DFT results

| crystal | space group | functional | remark | K/G | speed of longitudinal sound waves [km/s] | sound velocity vT (shear mode) [km/s] | Debye sound velocity vD [km/s] | Debye temperature (ΘD) [K] | lower limit of lattice thermal conductivity [W/(m·K)] |
|---|---|---|---|---|---|---|---|---|---|
| lanthanum iridium palladium germanide (La2Ir3PdGe4) | P-4m2, #115 | r2SCAN meta-GGA | metallic, and in good metals electrons carry most of the heat | 4.26 | 4.22 | 1.78 | 2.02 | 225 | 0.61 |